Computed values

transition-state theory on ωB97M-V//r2SCAN+rVV10 run on amorphous HfO₂ at 6.7 OH·nm⁻² bearing the O-MoH(C₅H₅)₂* species left when Cp2MoH2 reacts with O-H* and gives off H₂, H2 adsorbed, 1.19 nm² slab cell, gas phase at 10 Pa (remark: not checked against measurements; one patch of a glass that a learned potential made; the reference surface relaxed to a lower form) finished: log10 of the equilibrium fractional coverage by the intact molecule, ignoring reactions (250 °C) = -7.7